Relaxed structures from a DFT study of these cases, among others:
- the reaction HBr(g) → HBr(surface, split or whole) on initially bare monoclinic ZrO2(-111), after adsorbing 0.8 HBr per nm²
- the reaction HBr(g) → HBr(surface, split or whole) on initially bare monoclinic ZrO2(-111), after adsorbing 1.5 HBr per nm²
- the removal of one surface atom as H2O(g) on initially bare monoclinic ZrO2(-111), after adsorbing 1.5 HBr per nm²
- the reaction HBr(g) → HBr(surface, split or whole) on initially bare monoclinic ZrO2(-111), after adsorbing 3.0 HBr per nm²
- the removal of one surface atom as H2O(g) on initially bare monoclinic ZrO2(-111), after adsorbing 3.0 HBr per nm²
- the reaction HBr(g) → HBr(surface, split or whole) on initially bare monoclinic ZrO2(-111), after adsorbing 5.3 HBr per nm²
- the removal of one surface atom as ZrBr4(g) on initially bare monoclinic ZrO2(-111), after adsorbing 5.3 HBr per nm²
- the removal of one surface atom as H2O(g) on initially bare monoclinic ZrO2(-111), after adsorbing 5.3 HBr per nm²

They can include metastable forms and reference structures, such as a clean host or a free molecule. Learned potentials proposed many of the starting structures, and made any amorphous part.

The starting surface (72 O and 36 Zr atoms), relaxed in r2SCAN+rVV10 with the first 36 atoms held:
108
Lattice="11.9703 0 0 -4.9808 11.1149 0 0 0 28" pbc="T T F"
O 8.003 3.232 2
O 2.352 6.937 2
O -3.298 10.642 2
O 10.682 0.442 2.446
O 5.031 4.147 2.446
O -0.619 7.852 2.446
O 4.436 0.532 2.537
O -1.214 4.237 2.537
O 5.106 7.942 2.537
O 8.232 0.659 2.926
Zr 9.528 2.347 2.899
O 2.582 4.364 2.926
Zr 3.877 6.052 2.899
O -3.069 8.069 2.926
Zr -1.773 9.757 2.899
O 1.8 2.027 3.142
O 8.12 5.732 3.142
O 2.47 9.437 3.142
Zr 3.832 2.599 3.155
Zr -1.819 6.304 3.155
Zr 4.501 10.009 3.155
Zr 6.307 0.128 3.431
Zr 0.589 0.353 3.428
Zr 0.657 3.833 3.431
Zr 6.909 4.058 3.428
Zr 6.976 7.538 3.431
Zr 1.258 7.763 3.428
O 5.876 2.143 3.948
O 0.226 5.848 3.948
O 6.546 9.553 3.948
O -0.562 2.257 4.149
O 5.758 5.962 4.149
O 0.108 9.667 4.149
O 8.593 3.098 4.498
O 2.943 6.803 4.498
O -2.708 10.508 4.498
O 3.776 2.958 5.138
O -1.874 6.663 5.138
O 4.446 10.367 5.138
O 6.693 0.215 5.511
O 1.043 3.92 5.511
O 7.363 7.625 5.511
O 0.241 0.303 5.738
O 6.561 4.008 5.738
O 0.911 7.713 5.738
Zr 5.541 2.069 6.05
Zr -0.11 5.774 6.05
Zr 6.211 9.479 6.05
O 4.25 0.473 6.201
O -1.4 4.178 6.201
O 4.92 7.882 6.201
Zr -0.278 2.29 6.29
Zr 6.041 5.995 6.29
Zr 0.391 9.7 6.29
Zr 8.617 3.61 6.518
Zr 2.967 7.315 6.519
Zr -2.683 11.02 6.518
O 9.74 1.723 6.608
O 4.089 5.427 6.607
O -1.561 9.133 6.607
Zr 8.449 0.127 6.757
Zr 2.798 3.832 6.757
Zr -2.852 7.536 6.757
O 1.778 1.893 7.07
O 8.098 5.598 7.07
O 2.448 9.303 7.069
O 7.297 1.98 7.296
O 1.646 5.685 7.296
O -4.004 9.39 7.296
O 4.562 2.941 7.669
O -1.088 6.646 7.669
O 5.232 10.351 7.669
O -0.253 2.805 8.31
O 6.066 6.508 8.311
O 0.417 10.215 8.31
O 8.902 3.643 8.659
O 3.252 7.348 8.659
O -2.398 11.053 8.659
O 8.113 0.053 8.859
O 2.464 3.758 8.859
O -3.188 7.463 8.859
Zr 1.431 1.844 9.379
Zr 7.683 2.067 9.377
Zr 7.752 5.549 9.38
Zr 2.033 5.773 9.377
Zr 2.101 9.254 9.38
Zr -3.618 9.477 9.377
O 0.219 0.169 9.66
Zr 4.509 3.301 9.652
O 6.539 3.874 9.661
Zr -1.142 7.006 9.653
O 0.889 7.579 9.66
Zr 5.178 10.711 9.652
O 5.758 1.538 9.883
Zr -1.188 3.553 9.909
O 0.108 5.243 9.883
Zr 5.131 7.258 9.91
O 6.428 8.948 9.884
Zr -0.519 10.964 9.909
O 9.555 1.663 10.271
O 3.904 5.37 10.272
O -1.747 9.073 10.271
O 3.309 1.754 10.361
O -2.342 5.458 10.362
O 3.978 9.163 10.362
O 0.337 2.667 10.807
O 6.657 6.373 10.807
O 1.007 10.077 10.807

The surface at one coverage (1 Br, 1 H, 72 O and 36 Zr atoms), relaxed in r2SCAN+rVV10 with the first 36 atoms held:
110
Lattice="11.9703 0 0 -4.9808 11.1149 0 0 0 28" pbc="T T F"
O 8.003 3.232 2
O 2.352 6.937 2
O -3.298 10.642 2
O 10.682 0.442 2.446
O 5.031 4.147 2.446
O -0.619 7.852 2.446
O 4.436 0.532 2.537
O -1.214 4.237 2.537
O 5.106 7.942 2.537
O 8.232 0.659 2.926
Zr 9.528 2.347 2.899
O 2.582 4.364 2.926
Zr 3.877 6.052 2.899
O -3.069 8.069 2.926
Zr -1.773 9.757 2.899
O 1.8 2.027 3.142
O 8.12 5.732 3.142
O 2.47 9.437 3.142
Zr 3.832 2.599 3.155
Zr -1.819 6.304 3.155
Zr 4.501 10.009 3.155
Zr 6.307 0.128 3.431
Zr 0.589 0.353 3.428
Zr 0.657 3.833 3.431
Zr 6.909 4.058 3.428
Zr 6.976 7.538 3.431
Zr 1.258 7.763 3.428
O 5.876 2.143 3.948
O 0.226 5.848 3.948
O 6.546 9.553 3.948
O -0.562 2.257 4.149
O 5.758 5.962 4.149
O 0.108 9.667 4.149
O 8.593 3.098 4.498
O 2.943 6.803 4.498
O -2.708 10.508 4.498
O 3.781 2.979 5.128
O -1.875 6.665 5.136
O 4.443 10.376 5.141
O 6.699 0.212 5.511
O 1.042 3.925 5.51
O 7.366 7.62 5.513
O 0.242 0.31 5.743
O 6.564 4.016 5.739
O 0.915 7.719 5.732
Zr -0.111 5.772 6.048
Zr 6.208 9.487 6.044
Zr 5.555 2.066 6.055
O 4.25 0.472 6.166
O -1.403 4.178 6.201
O 4.92 7.88 6.188
Zr -0.277 2.304 6.308
Zr 6.039 5.999 6.299
Zr 0.395 9.709 6.285
Zr 8.612 3.577 6.511
Zr 2.965 7.325 6.505
Zr -2.68 11.033 6.515
O 9.748 1.722 6.609
O 4.104 5.432 6.637
O -1.557 9.139 6.608
Zr 2.798 3.832 6.743
Zr -2.843 7.558 6.744
Zr 8.438 0.144 6.781
O 1.777 1.903 7.07
O 8.114 5.585 7.082
O 2.449 9.307 7.078
O 7.306 1.985 7.296
O 1.652 5.698 7.294
O -4.001 9.397 7.29
O 4.507 2.886 7.635
O -1.076 6.66 7.654
O 5.224 10.337 7.665
O -0.228 2.853 8.328
O 6.126 6.592 8.325
O 0.422 10.258 8.296
O 3.297 7.354 8.641
O -2.376 11.055 8.644
O 8.933 3.655 8.671
O -3.183 7.459 8.841
O 8.097 0.079 8.886
O 2.488 3.782 8.862
O 6.475 3.959 9.318
Zr 7.864 5.476 9.26
Zr 1.442 1.85 9.377
Zr 2.038 5.776 9.374
Zr 2.099 9.299 9.376
Zr -3.602 9.468 9.37
Zr 7.717 2.1 9.49
O 0.256 0.148 9.637
Zr 4.525 3.32 9.599
Zr -1.106 7.044 9.63
O 0.921 7.603 9.602
Zr 5.215 10.711 9.637
Zr 5.064 7.298 9.836
O 5.765 1.589 9.864
O 0.152 5.268 9.935
O 6.466 8.895 9.935
Zr -0.519 11.007 9.893
Zr -1.176 3.542 9.973
O 9.744 1.576 10.088
O 3.318 1.759 10.341
O 3.945 5.423 10.274
O -2.289 5.509 10.287
O -1.728 9.08 10.252
O 3.988 9.143 10.336
O 0.378 2.667 10.824
O 1.004 10.107 10.797
O 6.684 6.316 10.896
H 6.615 5.657 11.599
Br 8.056 3.301 11.947

The surface at one coverage (2 Br, 2 H, 72 O and 36 Zr atoms), relaxed in r2SCAN+rVV10 with the first 36 atoms held:
112
Lattice="11.9703 0 0 -4.9808 11.1149 0 0 0 28" pbc="T T F"
O 8.003 3.232 2
O 2.352 6.937 2
O -3.298 10.642 2
O 10.682 0.442 2.446
O 5.031 4.147 2.446
O -0.619 7.852 2.446
O 4.436 0.532 2.537
O -1.214 4.237 2.537
O 5.106 7.942 2.537
O 8.232 0.659 2.926
Zr 9.528 2.347 2.899
O 2.582 4.364 2.926
Zr 3.877 6.052 2.899
O -3.069 8.069 2.926
Zr -1.773 9.757 2.899
O 1.8 2.027 3.142
O 8.12 5.732 3.142
O 2.47 9.437 3.142
Zr 3.832 2.599 3.155
Zr -1.819 6.304 3.155
Zr 4.501 10.009 3.155
Zr 6.307 0.128 3.431
Zr 0.589 0.353 3.428
Zr 0.657 3.833 3.431
Zr 6.909 4.058 3.428
Zr 6.976 7.538 3.431
Zr 1.258 7.763 3.428
O 5.876 2.143 3.948
O 0.226 5.848 3.948
O 6.546 9.553 3.948
O -0.562 2.257 4.149
O 5.758 5.962 4.149
O 0.108 9.667 4.149
O 8.593 3.098 4.498
O 2.943 6.803 4.498
O -2.708 10.508 4.498
O 3.78 2.978 5.126
O -1.879 6.668 5.138
O 4.446 10.392 5.13
O 6.697 0.215 5.51
O 1.044 3.919 5.512
O 7.371 7.615 5.513
O 0.245 0.317 5.742
O 6.569 4.021 5.734
O 0.916 7.725 5.734
Zr -0.112 5.78 6.04
Zr 6.221 9.484 6.049
Zr 5.553 2.064 6.053
O 4.247 0.472 6.171
O -1.4 4.173 6.202
O 4.923 7.878 6.163
Zr -0.279 2.306 6.317
Zr 6.043 6.006 6.295
Zr 0.394 9.721 6.303
Zr 8.61 3.582 6.501
Zr 2.967 7.336 6.503
Zr -2.687 11 6.508
O 9.76 1.727 6.633
O 4.107 5.438 6.633
O -1.55 9.14 6.604
Zr 2.807 3.852 6.73
Zr 8.436 0.141 6.765
Zr -2.854 7.574 6.768
O 1.789 1.893 7.082
O 8.119 5.588 7.088
O 2.444 9.316 7.079
O 7.313 1.994 7.292
O 1.656 5.704 7.288
O -3.991 9.399 7.286
O 4.519 2.902 7.621
O -1.08 6.655 7.644
O 5.167 10.288 7.63
O 6.13 6.611 8.318
O 0.439 10.293 8.318
O -0.181 2.907 8.355
O 3.318 7.353 8.626
O 8.969 3.66 8.664
O -2.347 11.071 8.655
O 2.49 3.774 8.843
O 8.12 0.099 8.886
O -3.205 7.478 8.867
O 0.196 0.216 9.284
Zr 1.548 1.77 9.261
O 6.509 3.965 9.276
Zr 7.865 5.503 9.256
Zr 2.058 5.763 9.369
Zr 2.105 9.305 9.377
Zr 7.715 2.1 9.488
Zr -3.576 9.5 9.478
Zr 4.554 3.351 9.579
Zr -1.065 7.04 9.608
O 0.961 7.576 9.598
Zr 5.223 10.733 9.584
Zr 5.07 7.333 9.825
O 5.796 1.609 9.906
Zr -1.24 3.584 9.902
O 6.462 8.946 9.906
O 0.191 5.203 9.97
Zr -0.519 10.989 9.96
O 9.781 1.608 10.098
O -1.548 8.998 10.063
O 3.364 1.81 10.271
O 3.962 5.422 10.257
O -2.271 5.492 10.254
O 3.993 9.151 10.319
O 1.041 10.108 10.817
O 0.407 2.606 10.914
O 6.691 6.344 10.881
H 0.356 1.967 11.637
H 6.645 5.728 11.623
Br 8.094 3.345 11.928
Br -3.212 10.712 11.932

The surface at one coverage (4 Br, 4 H, 72 O and 36 Zr atoms), relaxed in r2SCAN+rVV10 with the first 36 atoms held:
116
Lattice="11.9703 0 0 -4.9808 11.1149 0 0 0 28" pbc="T T F"
O 8.003 3.232 2
O 2.352 6.937 2
O -3.298 10.642 2
O 10.682 0.442 2.446
O 5.031 4.147 2.446
O -0.619 7.852 2.446
O 4.436 0.532 2.537
O -1.214 4.237 2.537
O 5.106 7.942 2.537
O 8.232 0.659 2.926
Zr 9.528 2.347 2.899
O 2.582 4.364 2.926
Zr 3.877 6.052 2.899
O -3.069 8.069 2.926
Zr -1.773 9.757 2.899
O 1.8 2.027 3.142
O 8.12 5.732 3.142
O 2.47 9.437 3.142
Zr 3.832 2.599 3.155
Zr -1.819 6.304 3.155
Zr 4.501 10.009 3.155
Zr 6.307 0.128 3.431
Zr 0.589 0.353 3.428
Zr 0.657 3.833 3.431
Zr 6.909 4.058 3.428
Zr 6.976 7.538 3.431
Zr 1.258 7.763 3.428
O 5.876 2.143 3.948
O 0.226 5.848 3.948
O 6.546 9.553 3.948
O -0.562 2.257 4.149
O 5.758 5.962 4.149
O 0.108 9.667 4.149
O 8.593 3.098 4.498
O 2.943 6.803 4.498
O -2.708 10.508 4.498
O 3.772 2.981 5.134
O -1.875 6.678 5.129
O 4.44 10.38 5.122
O 6.691 0.212 5.51
O 1.055 3.913 5.516
O 7.365 7.61 5.515
O 0.251 0.32 5.735
O 6.571 4.034 5.735
O 0.914 7.724 5.735
Zr -0.097 5.769 6.049
Zr 6.222 9.483 6.043
Zr 5.536 2.085 6.067
O 4.248 0.466 6.188
O -1.398 4.169 6.173
O 4.928 7.874 6.21
Zr -0.268 2.313 6.305
Zr 6.038 6.019 6.327
Zr 0.393 9.724 6.303
Zr 8.613 3.581 6.486
Zr 2.953 7.3 6.49
Zr -2.69 10.998 6.499
O 9.765 1.733 6.612
O 4.107 5.451 6.622
O -1.539 9.135 6.616
Zr 8.437 0.168 6.741
Zr -2.848 7.571 6.749
Zr 2.818 3.857 6.783
O 1.802 1.887 7.089
O 8.113 5.589 7.086
O 2.45 9.31 7.069
O 7.317 2.006 7.279
O 1.67 5.7 7.293
O -3.985 9.395 7.276
O 4.542 2.93 7.642
O -1.143 6.59 7.622
O 5.172 10.315 7.594
O -0.168 2.935 8.33
O 0.477 10.312 8.343
O 6.14 6.563 8.419
O 8.979 3.659 8.641
O 3.303 7.409 8.635
O -2.323 11.044 8.641
O 8.106 0.086 8.85
O 2.46 3.78 8.898
O -3.188 7.479 8.869
O 0.226 0.212 9.231
Zr 1.547 1.782 9.249
Zr 7.891 5.469 9.21
Zr 2.182 9.221 9.243
O 0.874 7.629 9.266
O 6.577 3.927 9.387
Zr 7.72 2.07 9.491
Zr 2.058 5.797 9.468
Zr -3.584 9.485 9.475
Zr 5.249 10.763 9.535
Zr -1.083 7.039 9.576
Zr 4.569 3.358 9.677
O 5.819 1.509 9.909
Zr -1.228 3.596 9.876
Zr 4.997 7.372 9.881
O 6.459 8.95 9.867
Zr -0.586 11.015 9.889
O 9.818 1.618 10.005
O 0.163 5.247 9.954
O 4.107 5.376 10.009
O -1.529 9.008 10.083
O 3.358 1.752 10.227
O 4.013 9.235 10.242
O -2.296 5.455 10.264
O 0.407 2.618 10.893
O 1.061 10.037 10.902
H 0.378 2.022 11.653
Br 6.806 6.414 11.681
H 1.042 9.444 11.663
O 5.005 3.561 11.913
Br 2.494 7.037 11.915
Br -3.244 10.709 11.917
Br 8.166 2.922 12.067
H 5.031 4.508 12.124
H 5.899 3.234 12.156

The surface at one coverage (7 Br, 7 H, 72 O and 36 Zr atoms), relaxed in r2SCAN+rVV10 with the first 36 atoms held:
122
Lattice="11.9703 0 0 -4.9808 11.1149 0 0 0 28" pbc="T T F"
O 8.003 3.232 2
O 2.352 6.937 2
O -3.298 10.642 2
O 10.682 0.442 2.446
O 5.031 4.147 2.446
O -0.619 7.852 2.446
O 4.436 0.532 2.537
O -1.214 4.237 2.537
O 5.106 7.942 2.537
O 8.232 0.659 2.926
Zr 9.528 2.347 2.899
O 2.582 4.364 2.926
Zr 3.877 6.052 2.899
O -3.069 8.069 2.926
Zr -1.773 9.757 2.899
O 1.8 2.027 3.142
O 8.12 5.732 3.142
O 2.47 9.437 3.142
Zr 3.832 2.599 3.155
Zr -1.819 6.304 3.155
Zr 4.501 10.009 3.155
Zr 6.307 0.128 3.431
Zr 0.589 0.353 3.428
Zr 0.657 3.833 3.431
Zr 6.909 4.058 3.428
Zr 6.976 7.538 3.431
Zr 1.258 7.763 3.428
O 5.876 2.143 3.948
O 0.226 5.848 3.948
O 6.546 9.553 3.948
O -0.562 2.257 4.149
O 5.758 5.962 4.149
O 0.108 9.667 4.149
O 8.593 3.098 4.498
O 2.943 6.803 4.498
O -2.708 10.508 4.498
O 3.772 2.97 5.127
O -1.881 6.669 5.136
O 4.436 10.371 5.132
O 6.689 0.21 5.511
O 1.05 3.911 5.526
O 7.369 7.612 5.52
O 0.249 0.31 5.747
O 6.57 4.027 5.737
O 0.908 7.724 5.73
Zr 5.541 2.073 6.059
Zr -0.114 5.784 6.074
Zr 6.207 9.487 6.069
O 4.245 0.461 6.214
O -1.394 4.16 6.203
O 4.928 7.873 6.219
Zr -0.274 2.31 6.304
Zr 6.05 6.021 6.307
Zr 0.389 9.726 6.295
Zr 8.611 3.572 6.477
Zr 2.956 7.303 6.476
Zr -2.687 10.964 6.5
O 9.759 1.728 6.585
O 4.109 5.454 6.597
O -1.553 9.13 6.594
Zr 8.462 0.147 6.77
Zr 2.826 3.871 6.759
Zr -2.823 7.549 6.784
O 2.431 9.31 7.043
O 1.81 1.862 7.067
O 8.115 5.593 7.08
O 7.317 1.979 7.277
O 1.683 5.721 7.285
O -4.002 9.381 7.304
O 4.53 2.924 7.619
O -1.136 6.592 7.65
O 5.183 10.329 7.645
O -0.181 2.83 8.372
O 6.145 6.526 8.399
O 0.411 10.204 8.363
O 8.935 3.648 8.601
O 3.29 7.459 8.639
O -2.367 11.004 8.69
O 8.097 0.039 8.896
O 2.424 3.766 8.856
O -3.14 7.492 8.936
Zr 1.552 1.766 9.168
Zr 7.854 5.446 9.193
Zr 2.059 9.197 9.189
O 0.846 7.576 9.346
O 0.215 0.212 9.428
O 6.551 3.909 9.377
Zr 2.041 5.781 9.45
Zr 7.714 2.069 9.464
Zr -3.709 9.458 9.481
Zr 4.552 3.356 9.64
Zr -1.088 6.935 9.746
Zr 5.223 10.816 9.674
O 5.793 1.498 9.81
O 0.131 5.178 9.825
O 4.129 5.335 9.828
O 6.341 8.901 9.757
O 9.792 1.664 9.891
Zr -1.302 3.592 9.873
Zr 4.98 7.265 9.873
Zr 4.421 0.013 9.972
O 3.306 1.777 10.191
O -2.341 5.367 10.219
O -1.611 9.125 10.271
O 3.881 9.171 10.402
O 1.119 10.023 10.855
H -1.509 8.903 11.231
H 3.862 9.347 11.364
Br 0.528 2.639 11.622
Br 6.797 6.364 11.636
H 1.021 9.63 11.732
O -3.759 9.795 11.67
O 4.857 3.327 11.894
Br 2.753 6.826 11.901
Br 8.152 2.944 11.987
H 7.337 10.053 12.066
H 5.772 3.486 12.195
H -3.046 10.231 12.189
H 4.573 2.486 12.303
Br -0.872 7.177 12.414
Br 5.346 10.784 12.443
Br 3.922 0.127 12.685

The surface at one coverage (7 Br, 7 H, 72 O and 36 Zr atoms), relaxed in r2SCAN+rVV10 with the first 36 atoms held:
122
Lattice="11.9703 0 0 -4.9808 11.1149 0 0 0 28" pbc="T T F"
O 8.003 3.232 2
O 2.352 6.937 2
O -3.298 10.642 2
O 10.682 0.442 2.446
O 5.031 4.147 2.446
O -0.619 7.852 2.446
O 4.436 0.532 2.537
O -1.214 4.237 2.537
O 5.106 7.942 2.537
O 8.232 0.659 2.926
Zr 9.528 2.347 2.899
O 2.582 4.364 2.926
Zr 3.877 6.052 2.899
O -3.069 8.069 2.926
Zr -1.773 9.757 2.899
O 1.8 2.027 3.142
O 8.12 5.732 3.142
O 2.47 9.437 3.142
Zr 3.832 2.599 3.155
Zr -1.819 6.304 3.155
Zr 4.501 10.009 3.155
Zr 6.307 0.128 3.431
Zr 0.589 0.353 3.428
Zr 0.657 3.833 3.431
Zr 6.909 4.058 3.428
Zr 6.976 7.538 3.431
Zr 1.258 7.763 3.428
O 5.876 2.143 3.948
O 0.226 5.848 3.948
O 6.546 9.553 3.948
O -0.562 2.257 4.149
O 5.758 5.962 4.149
O 0.108 9.667 4.149
O 8.593 3.098 4.498
O 2.943 6.803 4.498
O -2.708 10.508 4.498
O 3.767 2.966 5.124
O -1.884 6.67 5.136
O 4.438 10.377 5.132
O 6.694 0.211 5.515
O 1.04 3.898 5.519
O 7.372 7.605 5.525
O 0.252 0.312 5.734
O 6.574 4.033 5.74
O 0.916 7.736 5.742
Zr 5.539 2.078 6.062
Zr -0.118 5.783 6.071
Zr 6.211 9.485 6.062
O 4.248 0.462 6.212
O -1.395 4.158 6.228
O 4.927 7.876 6.22
Zr -0.274 2.301 6.288
Zr 6.045 6.026 6.322
Zr 0.404 9.734 6.316
Zr 8.605 3.563 6.487
Zr 2.951 7.303 6.476
Zr -2.682 10.963 6.492
O 9.755 1.734 6.584
O 4.104 5.447 6.582
O -1.542 9.131 6.604
Zr 2.82 3.869 6.749
Zr 8.464 0.16 6.777
Zr -2.82 7.555 6.783
O 1.797 1.859 7.072
O 8.126 5.579 7.106
O 2.466 9.324 7.074
O 7.3 1.992 7.283
O 1.665 5.697 7.266
O -3.993 9.389 7.298
O 4.516 2.931 7.619
O -1.14 6.591 7.646
O 5.216 10.357 7.627
O -0.216 2.788 8.382
O 6.137 6.539 8.4
O 0.451 10.246 8.365
O 3.254 7.356 8.592
O 8.95 3.575 8.652
O -2.351 11.001 8.678
O 8.178 0.148 8.911
O 2.408 3.764 8.856
O -3.123 7.513 8.936
Zr 1.543 1.745 9.167
Zr 7.827 5.466 9.2
Zr 2.125 9.176 9.221
O 0.842 7.594 9.331
O 6.532 3.931 9.375
Zr 2.062 5.789 9.433
O 0.226 0.204 9.469
Zr 7.648 2.095 9.514
Zr -3.671 9.477 9.489
Zr 4.509 3.374 9.643
Zr -1.088 6.979 9.733
Zr 5.22 10.664 9.673
O 5.757 1.546 9.793
Zr -1.24 3.691 9.838
O 0.12 5.207 9.792
O 6.399 8.89 9.754
O 4.109 5.344 9.862
Zr 4.941 7.319 9.893
Zr 4.437 0.012 9.959
O 3.962 9.142 10.138
O 9.812 1.683 10.247
O 3.287 1.764 10.191
O -2.354 5.389 10.207
O -1.578 9.139 10.281
O 1.159 10.08 10.831
H 9.859 1.531 11.219
H -1.462 8.916 11.24
Br 0.541 2.725 11.628
Br 6.79 6.377 11.633
O -3.713 9.81 11.678
Br 2.739 6.959 11.84
H 1.209 9.838 11.763
O 4.693 3.347 11.904
Br 7.875 2.854 12.102
H 7.386 10.087 12.072
H -2.993 10.235 12.198
H 4.441 2.483 12.29
H 5.577 3.553 12.261
Br -0.891 7.15 12.403
Br 5.379 10.726 12.45
Br 3.974 0.139 12.69

The surface at one coverage (9 Br, 9 H, 72 O and 36 Zr atoms), relaxed in r2SCAN+rVV10 with the first 36 atoms held:
126
Lattice="11.9703 0 0 -4.9808 11.1149 0 0 0 28" pbc="T T F"
O 8.003 3.232 2
O 2.352 6.937 2
O -3.298 10.642 2
O 10.682 0.442 2.446
O 5.031 4.147 2.446
O -0.619 7.852 2.446
O 4.436 0.532 2.537
O -1.214 4.237 2.537
O 5.106 7.942 2.537
O 8.232 0.659 2.926
Zr 9.528 2.347 2.899
O 2.582 4.364 2.926
Zr 3.877 6.052 2.899
O -3.069 8.069 2.926
Zr -1.773 9.757 2.899
O 1.8 2.027 3.142
O 8.12 5.732 3.142
O 2.47 9.437 3.142
Zr 3.832 2.599 3.155
Zr -1.819 6.304 3.155
Zr 4.501 10.009 3.155
Zr 6.307 0.128 3.431
Zr 0.589 0.353 3.428
Zr 0.657 3.833 3.431
Zr 6.909 4.058 3.428
Zr 6.976 7.538 3.431
Zr 1.258 7.763 3.428
O 5.876 2.143 3.948
O 0.226 5.848 3.948
O 6.546 9.553 3.948
O -0.562 2.257 4.149
O 5.758 5.962 4.149
O 0.108 9.667 4.149
O 8.593 3.098 4.498
O 2.943 6.803 4.498
O -2.708 10.508 4.498
O 3.761 2.945 5.126
O -1.889 6.65 5.126
O 4.431 10.355 5.126
O 6.688 0.19 5.517
O 1.037 3.895 5.517
O 7.357 7.6 5.517
O 0.254 0.324 5.737
O 6.574 4.029 5.737
O 0.923 7.734 5.737
Zr 5.54 2.077 6.059
Zr -0.11 5.782 6.059
Zr 6.209 9.487 6.059
O 4.261 0.461 6.269
Zr -0.273 2.313 6.326
O -1.39 4.166 6.269
Zr 6.046 6.018 6.326
O 4.93 7.871 6.269
Zr 0.396 9.723 6.326
Zr 8.61 3.559 6.488
Zr 2.96 7.264 6.488
Zr -2.691 10.969 6.488
O 9.748 1.733 6.557
O 4.097 5.438 6.557
O -1.553 9.143 6.557
Zr 8.473 0.158 6.749
Zr 2.822 3.862 6.749
Zr -2.828 7.567 6.749
O 1.807 1.874 7.078
O 8.127 5.579 7.078
O 2.477 9.284 7.078
O 7.3 1.982 7.262
O 1.65 5.687 7.262
O -4 9.392 7.262
O 4.56 2.98 7.608
O -1.09 6.685 7.608
O 5.23 10.39 7.608
O -0.249 2.713 8.432
O 6.07 6.418 8.432
O 0.42 10.123 8.432
O 8.921 3.537 8.676
O 3.27 7.242 8.676
O -2.38 10.947 8.676
O 8.156 0.108 8.859
O 2.506 3.813 8.859
O -3.144 7.518 8.859
Zr 1.474 1.723 9.173
Zr 7.794 5.428 9.173
Zr 2.144 9.133 9.173
O 0.218 0.16 9.485
Zr 7.628 2.031 9.476
O 6.538 3.864 9.485
Zr 1.977 5.736 9.476
O 0.888 7.569 9.485
Zr -3.673 9.441 9.475
O 5.703 1.473 9.683
Zr 4.533 3.274 9.66
O 0.052 5.178 9.683
Zr -1.118 6.979 9.66
O 6.372 8.883 9.683
Zr 5.202 10.684 9.66
Zr -1.305 3.687 9.987
Zr 5.015 7.392 9.987
Zr -0.636 11.097 9.987
O 3.296 1.732 10.078
O -2.355 5.437 10.078
O 3.965 9.142 10.078
O 9.704 1.667 10.271
O 4.053 5.372 10.271
O -1.597 9.077 10.271
H 9.82 1.495 11.24
H 4.17 5.2 11.24
H -1.48 8.904 11.24
Br 0.746 2.644 11.541
Br 7.065 6.349 11.541
Br 1.415 10.054 11.541
O 7.447 2.08 11.644
O 1.797 5.785 11.644
O -3.853 9.49 11.644
H 6.569 2.358 12.012
H 0.919 6.064 12.012
H 7.239 9.768 12.012
H 8.141 2.581 12.161
H 2.491 6.286 12.161
H -3.159 9.99 12.161
Br 4.732 3.392 12.405
Br -0.919 7.097 12.405
Br 5.401 10.802 12.405
Br 3.446 0.054 12.582
Br 9.766 3.759 12.582
Br 4.115 7.464 12.582
